When Zn4Pt4RhIr3Hf4 (P-43m, cubic) is calculated with SCAN+rVV10, the density of states N(E) averaged over approximately EF ± 0.4 eV is 0.484 states/eV per atom. We ran r2SCAN+D3(BJ) on InGaAl4Sb4P2 (Cm) and found that its calculated Eg (direct) is 0.484 eV. When Zr2N2Te (P-3m1, trigonal) is calculated with PET-OMAD-S (machine-learned potential), the V/N is 16.4 A^3/atom. We ran r2SCAN on TaNaAgLiTe4 (P222, orthorhombic) (remark: doubtful) and found that its electron band mass is 1.00 m_e. We ran MS0 on AlAgMgSe3 (Cm, monoclinic) (-2% axial strain in the [010] direction) and found that its hole conductivity effective mass (directional harmonic mean) is 0.940 m_e. We ran PBEsol on Sn3AlY12 (P4/mmm, tetragonal) and found that its density of states N(E) averaged over approximately EF ± 0.4 eV is 1.196 states/eV per atom. When Mg2SbAs3 (Cmc21) is calculated with M08-HX, the calculated energy band gap is 3.09 eV. When Al9Ag2Cu4 (P-1, triclinic) is calculated with r2SCAN, the density of states N(E) averaged over approximately EF ± 0.4 eV is 0.296 states/eV per atom and the energy relative to the C2 ordering is 0.171 meV/atom. We ran optB88-vdW on CdTeSe2 (C2/m, monoclinic) and found that its formation enthalpy is -0.25 eV atom⁻¹. We ran PBEsol on NiPdFeMn (P2/m, monoclinic) (remark: not the ground state) and found that its V/N is 12.5 A^3/atom. We ran MACE-MPA-0 (machine-learned potential) on Zn2CoGe (P63/mmc, hexagonal) and found that its second-order elastic constant C44 is 56.53 GPa, its Poisson's ratio (Hill) is 0.311, its aggregate compressional wave velocity VP is 5.313 km/s, its isotropic aggregate VS is 2.781 km/s and its Debye temperature from elastic constants is 383.5 K. We ran r2SCAN on TiSc2SrO6 (P4/mmm, tetragonal) and found that its formation enthalpy is -2.77 eV atom⁻¹. When PdAgPt4Ge2 (Cm, monoclinic) is calculated with PBEsol, the V/N is 15.2 A^3/atom. We ran LDA on FeY6As2 (P-62m, hexagonal) and found that its density of states N(E) averaged over approximately EF ± 0.2 eV is 1.096 states/eV per atom, its shear modulus (VRH average) is 36.74 GPa, its Young's modulus (Voigt–Reuss–Hill average) is 94.74 GPa, its second-order elastic constant C11 is 119.0 GPa, its second-order elastic constant C12 is 62.72 GPa and its second-order elastic constant C13 is 50.87 GPa. When CoSi2 (Pnnm, orthorhombic) is calculated with LDA, the density of states N(E) averaged over approximately EF ± 0.2 eV is 0.391 states/eV per atom. We ran r2SCAN on CoZnNaH6 (P312, trigonal) and found that its formation enthalpy is -0.13 eV atom⁻¹.